Formula; Space group; Method; Result
monoclinic Cs2O15V4Zn4; No. 15; r²SCAN; "Vzz at the Cs nucleus -5.41 ×10²¹ V/m²; EFG asymmetry (Cs) 0.77; magnitude of e²qQ/h at the Cs site 0.449 MHz; maximum cesium nuclear quadrupole resonance (NQR) frequency 0.090 MHz"
BaPd2As2; P4/nmm; r²SCAN; "Vzz at the Ba nucleus -0.61 ×10²¹ V/m²; EFG asymmetry (Ba) 0.00; magnitude of e²qQ/h at the Ba site 3.45 MHz; maximum barium nuclear quadrupole resonance (NQR) frequency 1.73 MHz"
monoclinic C16H12F4N2; No. 14; r2SCAN+rVV10; "Vzz at the N nucleus -9.59 ×10²¹ V/m²; EFG asymmetry (N) 0.30; magnitude of e²qQ/h at the N site 4.74 MHz; maximum nitrogen nuclear quadrupole resonance (NQR) frequency 3.91 MHz"
Rb3Sr2NpS6; C2/m; r2SCAN+rVV10; "Vzz at the Sr nucleus 3.26 ×10²¹ V/m²; EFG asymmetry (Sr) 0.12; magnitude of e²qQ/h at the Sr site 24.1 MHz; maximum strontium nuclear quadrupole resonance (NQR) frequency 4.00 MHz"